We ran rev-vdW-DF2 on CH$_2$CHCCH adsorbed on Si-terminated PtSi(011) (axes b < a < c) (remark: this method missed its lab check) and found that its chemisorption or physisorption energy (negative if bound) is -2.86 eV and its formation energy referenced to gas-phase CH$_4$ and H$_2$ is 4.04 eV.
When a free-standing (-101) film of 8 cation layers cut from monoclinic (P21/c) Hf0.5Zr0.5O2 (Hf and Zr in alternate planes, with 5 H2O taken up on each face per 35 Å² cell) is calculated with r2SCAN+rVV10 (remark: not checked against measurements; some molecules are loosely bound and turn easily; sensitive to the arrangement of H), the absolute value of the vacuum-level discontinuity across the film is 0.00 eV and the Δ(E$_{vac}$ − E$_{VBM}$) relative to the bare film (bulk VBM, mean of the two faces) is -0.42 eV.
When the gas-phase reaction Al(NiPr2)3 → AlH(NiPr2)2 + iPrN=CMe2 is calculated with r2SCAN-D4//PBE0-D3(BJ) (remark: not checked against measurements), the ΔrH(298 K) is 122.1 kJ mol⁻¹.
When the dissociative (e,2e) ionization of gas-phase Ru(OH)$_4$ to OH⁺ and neutral Ru(OH)$_3$ is calculated with r2SCAN-D4//ωB97X-D3(BJ) (remark: not checked against measurements), the reaction threshold energy from thermochemistry at 0 K is 15.99 eV.